bare C54-TiSi2(001), 3-hexyne adsorbed, 1.57 nm² cell | rev-vdW-DF2//r2SCAN+rVV10 (remark: not checked against measurements; the adsorbed molecule has a nearly broken bond; the slab has a lower form) | E_ads of the molecule (negative = bound) -2.80 eV
methylated amorphous SiO₂ as a model for SiOCH, with 2.8 Si–CH₃ nm⁻² and 1.4 OH nm⁻², bis(ethylcyclopentadienyl)ruthenium adsorbed on a full inhibitor layer of hexamethyldisilazane (bound by SiMe3(NHSiMe3) + H* → SiC3H9* + SiC3H11N; 0.7 per nm²), 1.45 nm² cell | optB88-vdW//r2SCAN+rVV10 (remark: not checked against measurements; one patch of a glass that a learned potential made; the slab may have a lower form) | E_ads of the molecule (negative = bound) -0.97 eV
O-precovered Ru(0001) (θ = 0.25 ML, hcp hollows, 2×2 structure), MoF6 adsorbed, 1.01 nm² cell | RPBE//r2SCAN+rVV10 (remark: not checked against measurements) | E_ads of the molecule (negative = bound) 0.91 eV
a-Al₂O₃ (7.2 OH/nm²), N,N-dimethylaniline adsorbed, 1.11 nm² cell | r2SCAN+rVV10 (remark: not checked against measurements; one patch of a glass that a learned potential made; the slab has a lower form) | E_ads of the molecule (negative = bound) -1.40 eV
amorphous Si₃N₄, surface groups: 4.3 NH₂/nm² + 4.3 NH/nm², MoO2Cl2 adsorbed on a full inhibitor layer of benzotriazole (bound by benzotriazole + NH2* → C6H4N3* + NH3; 3.4 per nm²), 1.16 nm² cell | r2SCAN+rVV10 (remark: not checked against measurements; one patch of a glass that a learned potential made; the slab has a lower form) | E_ads of the molecule (negative = bound) -0.81 eV
bare copper(111), trichloro(cyclopentadienyl)hafnium adsorbed, 0.88 nm² cell | r2SCAN+rVV10 | E_ads of the molecule (negative = bound) -1.17 eV
a-HfO₂ (6.7 OH/nm²), HfCl4 adsorbed, 1.19 nm² cell | HSE06-D3(BJ)//r2SCAN+rVV10 (remark: not checked against measurements; one patch of a glass that a learned potential made) | E_ads of the molecule (negative = bound) -3.03 eV
bare tungsten(110), phenol adsorbed, 1.13 nm² cell | RPBE//r2SCAN+rVV10 (remark: not checked against measurements) | E_ads of the molecule (negative = bound) -0.88 eV
bare molybdenum(110), MoOCl4 adsorbed on a full inhibitor layer of acetylacetone (enol) (bound by Hacac → C5H7O2* + ½ H2; 3.3 per nm²), 1.54 nm² cell | rev-vdW-DF2//r2SCAN+rVV10 (remark: not checked against measurements; the adsorbed precursor is ionized, so this holds only at about one per cell) | E_ads of the molecule (negative = bound) -1.69 eV
a-TiO₂ (4.1 OH/nm²), 3-hexyne adsorbed, 1.46 nm² cell | rev-vdW-DF2//r2SCAN+rVV10 (remark: not checked against measurements; one patch of a glass that a learned potential made) | E_ads of the molecule (negative = bound) -0.84 eV
bare TiN(100) surface, tetrakis(dimethylamido)molybdenum adsorbed on a full inhibitor layer of aniline (bound by aniline → C6H6N* + ½ H2; 4.5 per nm²), less one molecule per cell,, 1.78 nm² cell | rev-vdW-DF2//r2SCAN+rVV10 (remark: not checked against measurements) | E_ads of the molecule (negative = bound) -0.68 eV
Cu2O(100) with 5.6 bridging OH per nm² (a model of copper's native oxide), bis(ethylcyclopentadienyl)ruthenium adsorbed on a full inhibitor layer of acetic acid (bound by AcOH + OH* → C2H3O2* + H2O; 5.6 per nm²), 1.43 nm² cell | optB88-vdW//r2SCAN+rVV10 (remark: not checked against measurements) | E_ads of the molecule (negative = bound) -0.81 eV
amorphous MoO3 with 4.1 OH per nm² (a model of molybdenum's native oxide), H2 adsorbed, 1.46 nm² cell | HSE06-D3(BJ)//r2SCAN+rVV10 (remark: not checked against measurements; one patch of a glass that a learned potential made) | E_ads of the molecule (negative = bound) -0.16 eV
Si(100)-(2×1), with one Cl on each dimer atom, SiCl4 adsorbed, 1.18 nm² cell | r2SCAN+rVV10 (remark: not checked against measurements) | E_ads of the molecule (negative = bound) -0.28 eV
hydroxylated monoclinic ZrO2(-111), with 4.5 bridging OH per nm², bis(ethylcyclopentadienyl)ruthenium adsorbed on a full inhibitor layer of (dimethylamino)trimethylsilane (bound by SiMe3(NMe2) + H* → SiC3H9* + C2H7N; 3.0 per nm²), 1.33 nm² cell | optB88-vdW//r2SCAN+rVV10 (remark: not checked against measurements) | E_ads of the molecule (negative = bound) -0.76 eV